DFT results

| formula | space group | system | method | remark | result |
|---|---|---|---|---|---|
| gaseous ZnEt(vinyl) | - | name: ethyl(vinyl)zinc | binary-encounter-Bethe (BEB) theory on Hartree-Fock orbitals with an ωB97M-V threshold | not checked against measurements | 70 eV total electron ionisation (EI) cross-section 13.4 Å²; 100 eV total electron ionisation (EI) cross-section 13.1 Å²; 200 eV total electron ionisation (EI) cross-section 10.6 Å²; 500 eV total electron ionisation (EI) cross-section 6.52 Å²; 1000 eV total electron ionisation (EI) cross-section 4.07 Å² |
| Al substituting for Cu at the coincidence interface of Al-terminated θ-CuAl2(001) with two sheets of graphene | - | one antisite atom per 1.08 nm², matched at 3:20 surface cells, rotated by 15°, graphene strained by 3.5% and -0.4% | rev-vdW-DF2 | not checked against measurements; an idealized interface, with no sites tried inside the graphene | solute segregation energy to the energetically preferred site from a substitutional site in bulk CuAl$_{2}$ (negative if bound) -0.05 eV |
| B- and P-doped silica glass with B:P:Si = 3:2:14 (simulated as Si$_{28}$B$_{6}$P$_{4}$O$_{75}$) | - | reaction B-O + HCl → B-Cl + H-O of one molecule with one B-O bond, at one 1.36 Å bond picked as typical, with the attacked B bonded to 3 O, and the leaving O to 1 B and 1 Si at an angle of 137° to the bond | r2SCAN+rVV10 | the glass is a bond-switching model; the attacked bond doesn't fully break | ΔZPE‡ relative to the separated gas molecule and glass host 0.01 eV; ΔZPE of reaction (vs. free molecule + bare glass) 0.13 eV |
| amorphous In-Ga-Zn oxide (In:Ga:Zn = 2:1:1) | - | Ga atom (bonded to 5 O; 2.68 Å from the defect) at interstitial H (charge -1; as a hydroxyl; nearest metals Zn at 2.5 Å, Zn at 2.6 Å, Ga at 2.7 Å, In at 2.8 Å and Ga at 3.0 Å) | r²SCAN | such values missed their lab check; a learned potential made the glass; the structure isn't a minimum in HSE06; metals trap two of the electrons, and in HSE06 such forms are almost never as stable as charge +1; includes a lasting rearrangement of the glass | quadrupole interaction constant C_Q of the ⁷¹Ga nucleus 17.4 MHz; asymmetry parameter of the nuclear quadrupole interaction 0.17 |
| amorphous Si3N4 with 4.3 NH2 and 4.3 NH per nm² | - | reaction N-H* + HfI4 → N-HfI3* + HI, 1.16 nm² cell | optB88-vdW//r2SCAN+rVV10 | not checked against measurements; its edge-sharing tetrahedra may be unusually reactive; one patch of a glass that a learned potential made; other bonds change too; the adsorbed by-product has given its proton to another atom; the slab has a lower form | adsorbed-product state energy with respect to the isolated reactants -1.96 eV; E$_{des}$ of the gaseous product 0.98 eV |
| Ge | Fd-3m | in biaxial tension in (100), equal strains in the plane, free along its normal | r²SCAN | - | length of the most stretched Ge–Ge bond at 19% biaxial strain 2.637 Å; length of the most stretched Ge–Ge bond at 20% biaxial strain 2.638 Å |
| diamond cubic Si | Fd-3m | Zn on Si's site next to interstitial Li, net spin 1 μB at charge 0 and 0 μB at charge -1 | HSE06 | such values missed their lab check | effective phonon frequency ħΩ for charge state 0 in the 0/-1 configuration coordinate diagram 23 meV; lattice relaxation energy in charge state -1, starting from the relaxed structure of charge state 0 0.14 eV; Huang–Rhys factor on the q = -1 potential energy surface, starting from the q = 0 structure 5.2; effective phonon frequency ħΩ for charge state -1 in the 0/-1 configuration coordinate diagram 28 meV; PL FWHM (0 K, electron capture, initial charge 0) 0.15 eV |
| O on N's site in a stack of monoclinic HfO2(010) between TiN(001) electrodes with 7.5 more O per nm² | - | 4.4 Å inside the electrode from interface 1, at a site bonded to 6 Ti, 9.4×10¹³ per cm² | PBEsol | one site in one model; only its sign was checked against measurements | electron barrier shift (positive for an increase in effective work function) -0.03 eV |
| reaction Sc(cyclo[CCHCHCHCH])CpCl* → ScCpCl* + cyclo[CCHCHCHCH]* on Al/Sc-terminated Al3Sc(111) | - | - | r2SCAN+rVV10//rev-vdW-DF2 | the same calculation in rev-vdW-DF2 missed its lab check | E$_{a}$ from the adsorbed reactant 0.67 eV |
| metallic rhodium | Fm$\bar{3}$m | free-standing 1.1 nm thick (111) film, 5 atomic layers, 300 K, current along [10-1] | PBEsol on rescaled r2SCAN geometries | not checked against measurements; functionals differ widely on its moments | conductance per unit width in the ballistic limit (Fermi energy shifted by -0.2 eV) 27.8 G₀/nm; conductance per unit width in the ballistic limit (Fermi energy shifted by -0.1 eV) 27.0 G₀/nm; conductance per unit width in the ballistic limit (Fermi energy shifted by +0.1 eV) 25.8 G₀/nm; conductance per unit width in the ballistic limit (Fermi energy shifted by +0.2 eV) 25.5 G₀/nm |
| isolated neutral Al–Rh atom pair | - | lowest electronic state found, the interaction energy over the bare nuclei's repulsion | scalar-relativistic r2SCAN | not checked against measurements | screening function Φ(R = 1.8 Å) -0.000352; screening function Φ(R = 2 Å) -0.000679 |
| Ir | Fm-3m | in biaxial tension in (111), equal strains in the plane, free along its normal | RPBE | - | mean in-plane Cauchy stress at a biaxial strain of 0.8% 5.64 GPa; mean in-plane Cauchy stress at a biaxial strain of 2% 13.0 GPa; mean in-plane Cauchy stress at a biaxial strain of 4% 22.9 GPa; mean in-plane Cauchy stress at a biaxial strain of 6% 30.1 GPa |
| ferroelectric orthorhombic hafnium dioxide | - | silicon at an interstitial site | DD-RSH-CAM | - | nearest-neighbor Si-O distance (charge state +4) 1.75 Å; nearest-neighbor Si-O distance (charge state +2) 1.65 Å; nearest-neighbor Si-O distance (charge state 0) 1.69 Å; nearest-neighbor Si-O distance (charge state -2) 1.75 Å |
| amorphous In-Ga-Zn oxide (In:Ga:Zn = 1:2:1) | - | O atom (bonded to 1 In, 2 Ga and 1 Zn; 2.85 Å from the defect) at interstitial H (charge -1; as a hydroxyl; nearest metals Ga at 2.4 Å, Zn at 2.5 Å, Zn at 2.5 Å, In at 2.6 Å and Ga at 2.8 Å) | LAK on r2SCAN geometries | such values missed their lab check; a learned potential made the glass; metals trap two of the electrons, and in HSE06 such forms are almost never as stable as charge +1; the sign means little, as η is near 1 | ¹⁷O quadrupole coupling C_Q (eQV_zz/h) 3.48 MHz |
| Si$_{22}$C$_{22}$O$_{33}$H$_{66}$ model of organosilicate glass (SiCOH) with a methyl-to-silicon ratio of 1 | - | reaction Si-O + HCl → Si-Cl + H-O of one molecule with one Si-O bond, at one 1.64 Å bond picked for a low transition state, with the attacked Si bonded to O at 1.61, O at 1.64, O at 1.64 and C at 1.84 Å, and the leaving O to 2 Si at an angle of 127° to the bond | r2SCAN+rVV10 | the glass is a bond-switching model | calculated gamma-point energy gap of the simulation cell before exposure to the molecule 5.89 eV; calculated E$_{g}$ (supercell, Γ, pre-reaction complex) 5.97 eV; calculated supercell bandgap at the Γ point in the transition state 5.70 eV; calculated E$_{g}$(Γ) of the product cell 5.96 eV |
| bare CoSi$_{2}$(111) slab whose topmost trilayer is Si–Co–Si | - | surface Co atom (bonded to 7 Si, and to C of the adsorbate; 0.2 Å below the adsorbate-free surface's top heavy atom; one of 2 alike) beside reacted Co2(CO)8 (split into 2 × C4CoO4 (on Co and Si)), coverage 0.91 per nm² | RPBE ΔSCF on r2SCAN+rVV10 geometries | its lab check passed, but had no case like this; other products may be lower | Co 2p3/2 binding energy shift relative to the substrate peak 0.31 eV |
| Zr_ads on Si-terminated C49-ZrSi$_{2}$(021) | - | ideal cut | r²SCAN | this method missed its lab check on pure metals' adatoms; a lower form of the defect may exist; uses lower magnetic states in which it wasn't relaxed; another, rearranged cut of this plane is lower; this ideal face wouldn't be stable in equilibrium | barrier height for migration along the [100] direction 1.37 eV; effective diffusion barrier along [100], formation energy plus migration barrier, stoichiometric crystal at 300 °C 3.36 eV |
| hydroxylated alpha-Al$_{2}$O$_{3}$ (0001) surface with 15.3 bridging OH groups per square nanometre | - | reaction O-H* + O-AlMe(OiPr)* → (O)2Al(OiPr)* + CH4 (later ligand exchange; following O-H* + AlMe2(OiPr) → O-AlMe(OiPr)* + CH4; the grafted Al is bonded to one O and one OH of the surface), 1.37 nm² cell | ωB97M-V//r2SCAN+rVV10 | not checked against measurements | overall reaction energy, products separated -0.50 eV; ΔE$_{r}$ to the adsorbed product state, prior to desorption -0.72 eV; desorption energy of the gas-phase product 0.23 eV |
| amorphous In-Ga-Zn oxide (In:Ga:Zn = 2:3:1) | - | In atom (bonded to 6 O; 3.67 Å from the defect) at interstitial H (charge -1; as a hydroxyl; nearest metals Ga at 2.5 Å, In at 2.5 Å, Ga at 2.6 Å, Ga at 3.0 Å and Ga at 3.0 Å) | r²SCAN | such values missed their lab check, which had only other elements; a learned potential made the glass; it may ionize in a larger cell; metals trap two of the electrons, and in HSE06 such forms are almost never as stable as charge +1 | ¹¹⁵In quadrupolar coupling constant C_Q 309 MHz; asymmetry parameter of the nuclear quadrupole interaction 0.66 |
| gas-phase reaction W(OMe)6 → WH(OMe)5 + HCHO | - | - | r2SCAN-D4//PBE0-D3(BJ) | not checked against measurements | enthalpy change of the reaction at 298 K 201.4 kJ mol⁻¹ |
| isolated neutral Cd–Hf atom pair | - | lowest electronic state found, spin-unrestricted | scalar-relativistic r2SCAN | - | difference between the numbers of majority- and minority-spin electrons at 1.5 Å 4; difference between the numbers of majority- and minority-spin electrons at 1.6 Å 4; difference between the numbers of majority- and minority-spin electrons at 1.8 Å 4; difference between the numbers of majority- and minority-spin electrons at 2 Å 4; difference between the numbers of majority- and minority-spin electrons at 2.6 Å 2; difference between the numbers of majority- and minority-spin electrons at 2.8 Å 2 |
| reaction MoO2(CH3C(O)CHC(CH2)O)(acac)* → MoO2(acac)* + CH3C(O)CHC(CH2)O* on Mo(111) | - | acac: acetylacetonate | optB88-vdW//rev-vdW-DF2 | this method puts whole depositions too far uphill | ΔE$_{r}$ (each adsorbed species calculated separately) -0.47 eV |
| wurtzite Al$_{0.75}$Sc$_{0.25}$N with hafnium substituted on 6.25% of cation sites and a compensating cation-vacancy concentration of 2.08% of cation sites | - | (0001) film at -3% biaxial strain, one quasi-random Al32Sc12Hf3N48 cell | r2SCAN+rVV10 | not checked against measurements | longitudinal wave velocity along the c axis at constant electric displacement 8.59 km/s |
| low-density a-InGaZnO$_{4}$ (ρ = 5.53 g/cm³) | - | In atom (with a share of the trapped electrons; neighbours O at 2.13, 2.15, 2.19 and 2.35 Å; nearest metal In at 3.10 Å; 1.92 Å from the defect) at an O vacancy (charge 0; the missing O was bonded to 2 In and 2 Zn; nearest metals In at 1.6 Å, In at 1.9 Å, Zn at 2.4 Å, Zn at 3.1 Å and Ga at 3.6 Å) | LAK ΔSCF on r2SCAN geometries | not checked against measurements; a learned potential made the glass | In 3d chemical shift in binding energy, referenced to the average of all In sites in the defect-free film -0.19 eV |
| H-covered Si(110) | - | neutral S atom on Si's site, 1.25 nm² cell | r2SCAN+rVV10 | includes a rearrangement of the surface | ⟨d(S–host)⟩ for the bonds of S in the top atomic layer 2.30 Å |
| Ba$_{2}$Pd$_{5}$Ge$_{4}$ | Cmce | r2SCAN structure, axes c < a < b | r2SCAN + Boltzmann transport with a constant mean free path | this method missed its lab check; the bands' parts of the mean Hall coefficient nearly cancel, so unequal scattering could change even its sign; so anisotropic that a polycrystal's value can lie far from the mean | apparent charge-carrier density from the modulus of the mean Hall constant at 295 K 3.19 ×10²² cm⁻³; Hall mobility at 295 K normalized to a 1 nm mean free path 0.674 cm2/V·s |
| solid ZnCl$_{2}$ | Pna21 | etch reaction ZnCl2(s) + C2H6(g) → ZnCl(C2H5)(g) + HCl(g) | r2SCAN+rVV10 | - | net reaction energy per atom removed 3.08 eV |
| amorphous gallium-zinc oxide (1:1 Ga:Zn) | - | O atom (bonded to 1 Ga and 3 Zn; 2.70 Å from the defect) at an O vacancy (charge 0; the missing O was bonded to 2 Ga and 2 Zn; nearest metals Ga at 1.4 Å, Ga at 1.6 Å, Zn at 2.3 Å, Zn at 2.8 Å and Zn at 2.9 Å) | r²SCAN | such values missed their lab check; a learned potential made the glass | ¹⁷O quadrupole coupling C_Q (eQV_zz/h) 2.35 MHz; asymmetry parameter of the nuclear quadrupole interaction 0.88 |
| non-crystalline In–Ga–Zn oxide with [In]:[Ga]:[Zn] = 1:1:4 | - | Zn atom (bonded to 4 O at 1.93 to 1.99 Å), defect-free, quenched sample 2 | r²SCAN | such values missed their lab check; a learned potential made the glass | ⁶⁷Zn NMR quadrupolar coupling parameter C_Q 10.0 MHz; asymmetry parameter of the nuclear quadrupole interaction 0.82 |
| gas-phase EI fragmentation pathway Sn(O)H + e⁻ → SnO + H⁺ + 2e⁻ | - | - | B2GP-PLYP-D3(BJ)//ωB97X-D3(BJ) | not checked against measurements | E$_{th}$ (thermochemical, 0 K) 13.93 eV |
| Sb in place of one N atom 4.3 Å below the TiN(100) surface | - | - | BEEF-vdW on rescaled rev-vdW-DF2 geometries | the same calculation in rev-vdW-DF2 missed its lab check on pure metals; run without spin, though it may be magnetic | substitution energy (Sb taken from gaseous SbH3 minus 3/2 H2, N returned to gaseous NH3 minus 3/2 H2) 8.80 eV |
| gaseous CH3OC(CF3)2 | - | - | ωB97M-V//ωB97X-D3(BJ) | not checked against measurements | first adiabatic ionization energy 8.10 eV |